Calculated properties

According to DD-RSH-CAM, a zinc interstitial defect in orthorhombic germanium(II) selenide (remark: a further charge may be stable; a lower state may be missing; this method missed its lab check) has a highest stable charge state of 2 e and a lowest charge state that is stable of 0.00 e.

At the DD-RSH-CAM level, a tin substitutional on phosphorus in zincblende indium monophosphide (remark: a charge may not be stable; this method missed its lab check) shows a highest stable charge state of 2 e and a lowest charge state that is stable of -1 e.

According to DD-RSH-CAM, a germanium substitutional on strontium in cubic strontium titanium trioxide in Pm-3m (remark: a further charge may be stable) has a highest stable charge state of 2 e and a lowest charge state that is stable of 0.00 e.

At the r2SCAN with HSE06 band edges level, an arsenic substitutional on oxygen in cubic diindium trioxide (remark: a further charge may be stable; this method missed its lab check) shows a highest stable charge state of 5 e and a lowest charge state that is stable of 0.00 e.

According to DD-RSH-CAM, interstitial Si in HfZrO4 in Cmmm (remark: a lower state may be missing; a further charge may be stable; this method missed its lab check) has a highest stable charge state of 4 e and a lowest charge state that is stable of -4 e.

According to r2SCAN+rVV10 with HSE06 band edges, an arsenic interstitial defect in alpha-germanium(II) telluride (remark: a lower state may be missing; this method missed its lab check) has a highest stable charge state of 1 e and a lowest charge state that is stable of -1 e.

At the DFT-HSE06 level, S on O's site in monoclinic ZrO2 in P21/c (on the 4e site with 3 Zr + 1 O neighbours at a mean 2.21 Å) (remark: a further charge may be stable) shows a highest stable charge state of 6 e.

At the DFT-HSE06 level, a beryllium substitutional on tungsten in 2H-tungsten(IV) sulfide shows a highest stable charge state of 0.00 e.

At the DFT-HSE06 level, Cr on Al's site in MgAl2O4 spinel in Fd-3m (remark: this method missed its lab check) shows a highest stable charge state of 1 e and a lowest charge state that is stable of -1 e.

At the DFT-HSE06 level, a tin substitutional on germanium in alpha-quartz germanium(IV) oxide shows a highest stable charge state of 1 e and a lowest charge state that is stable of 0.00 e.

At the r2SCAN with HSE06 band edges level, a boron substitutional on silicon in silicon carbodiimide nitride (Si2CN4) in Aea2 (remark: a further charge may be stable; this method missed its lab check) shows a highest stable charge state of 0.00 e and a lowest charge state that is stable of -1 e.

According to DD-RSH-CAM, an erbium substitutional on lanthanum in hexagonal lanthanum sesquioxide in P-3m1 (remark: the carriers may be the host's own; a charge may not be stable; a further charge may be stable) has a highest stable charge state of 2 e.